compound; space group; case; theory; remark; magnetic moment [Bohr magnetons per atom]
ZnCoTe2; P-4m2; -; vdW-DF2; -; 0.00
CoFe2Pd9; P4/mmm, tetragonal; sheared by +2.25% between the [001] and [100] axes; optPBE-vdW; -; 0.96
FeO6RuSb2; Cm, monoclinic; -; HSEsol; -; 0.60
Co5Fe7Pt2; P4/mmm, tetragonal; -; DFT-LDA; -; 1.97
CuAl2-type FeSn2; -; -2.4% (001) biaxial strain; WC; -; 0.44
NaMnAs; P4/nmm; -; rev-vdW-DF2+SOC; not the ground state; 0.54
BaFeO6Sc2; R-3, rhombohedral; -; WC; -; 0.20
antifluorite K2ReCl6; Fm-3m; +3% uniaxial strain along [001]; MS2; not the ground state; 0.33